According to r²SCAN, La2PdCuGe2 (P-6m2) (uniaxial strain ∥ [1-100]: +2.4%) has a wavenumber of the lowest-lying optical phonon at the Brillouin zone centre (negative if imaginary) of 36.11 cm^-1.

According to PET-OMAD-S (machine-learned potential), Au5Ag (Cmmm) ([010] axis strained by +1%, remaining dimensions unchanged) has a wavenumber of the lowest-lying optical phonon at the Brillouin zone centre (negative if imaginary) of 64.59 cm^-1.

At the r²SCAN level, Na3TeF (Pm-3m) (uniaxial strain ∥ [111]: +2.4%) shows a wavenumber of the lowest-lying optical phonon at the Brillouin zone centre (negative if imaginary) of 100.4 cm^-1, a ⟨ε_∞⟩ of 3.699, an orientationally averaged refractive index in the long-wavelength limit of 1.923 and an optical birefringence (extraordinary minus ordinary) of 0.018.

At the r²SCAN level, MgSc2In (Pmmm) shows a wavenumber of the lowest-lying optical phonon at the Brillouin zone centre (negative if imaginary) of 120.6 cm^-1, a λ_e-ph of 0.255 and an electronic mean free path ℓ at 300 K of 6.961 nm.